| formula | space group | method | formation energy from the elements [eV/atom] |
|---|---|---|---|
| CaC (calcium monocarbide) | Immm | r2SCAN meta-GGA | -0.08 |